Simulation summary

| crystal | space group | system | method | result |
|---|---|---|---|---|
| Zr6Cr | R-3 | - | PET-OMat-S (machine-learned potential) | ΔHf 0.1 eV/atom |
| CsRbK2Sr4Bi4 | I4mm | +0.8% biaxial strain in the (001) plane | r²SCAN | unit-cell edge length a 8.181 Å; unit-cell edge length c 17.30 Å; mass per unit volume 4.252 g/cm^3; mean nearest-neighbour distance 3.473 Å; shortest K–X distance (X in the first shell) 3.628 Å; maximum first-shell bond length around potassium 3.628 Å |